Computed values

YZnGe2 (I4/mmm) by DFT (r2SCAN) → states at the Fermi level 0.29 per eV per atom
TaFeRuZn (F-43m) by DFT (r2SCAN) → states at the Fermi level 0.33 per eV per atom
La2Cu2Zn (Cmmm) by DFT (r2SCAN) → states at the Fermi level 0.75 per eV per atom
Cs2BeI5 (Cm) by r²SCAN+rVV10 → states at the Fermi level 0.071 per eV per atom